First-principles data

| formula | symmetry | method | remark | magnetization M [μ_B/atom] |
|---|---|---|---|---|
| FeMoF6 | R-3 | r2SCAN+U | - | 0.25 |
| ordered Hg0.25Cd0.25Zn0.5Te | I-42m | r2SCAN+rVV10 | - | 0.00 |
| MgGa2SiAs4 | P-42m | r2SCAN+rVV10 | - | 0.00 |
| ZnSc2CrO6 | P21/c | r2SCAN+U | the magnetic order is undecided | 0.20 |
| Sc3C4 | P4/mmm | DFT-r2SCAN | - | 0.00 |
| AgAuO2H2 | P1 | r2SCAN+rVV10 | - | 0.00 |
| LiGaAl2As2Se2 | P-4m2 | DFT-r2SCAN | - | 0.00 |
| GaSi3 | Cmce | DFT-r2SCAN | - | 0.00 |
| FePdSb6 | Pn-3 | r2SCAN+rVV10 | - | 0.00 |
| SrTiO | C2/m | DFT-r2SCAN | - | 0.03 |
| TiSi2O5 | P1 | r2SCAN+U | the magnetic order is undecided | 0.12 |
| Fe2MoO6 | R3m | r2SCAN+U | - | 0.00 |
| Fe2SnGe | P-3m1 | DFT-r2SCAN | the magnetic order is undecided | 0.00 |
| RuV2O5 | R-3m | r2SCAN+U | - | 0.00 |
| MgNi5As4 | P42mc | r2SCAN+rVV10 | - | 0.00 |
| Cu2SiO3 | I4/mmm | DFT-r2SCAN | - | 0.00 |
| Cr5Ge | P4/nmm | DFT-r2SCAN | - | 0.33 |
| CsAgF6 | Pa-3 | DFT-r2SCAN | - | 0.00 |
| Sr3NiO5 | Immm | r2SCAN+U | the magnetic order is undecided | 0.00 |
| ordered ScSn0.5Ge0.5 | P63/mmc | DFT-r2SCAN | - | 0.00 |
| Ca2CrTiO6 | P21/c | r2SCAN+U | the magnetic order is undecided | 0.20 |
| AgCuRhTiO4 | C2/m | r2SCAN+U | the magnetic order is undecided | 0.05 |
| Ga2HfO5 | Cc | DFT-r2SCAN | - | 0.00 |
| Zn7Fe2O10 | R3m | r2SCAN+U | - | 0.00 |